Calculated properties

Compound  Space group  Method  Bulk modulus K [GPa]
Ge2As2S7  Pna21  r2SCAN meta-GGA  6
hexagonal Mo₃NaTe₃  P6₃/m, no. 176  r2SCAN meta-GGA  35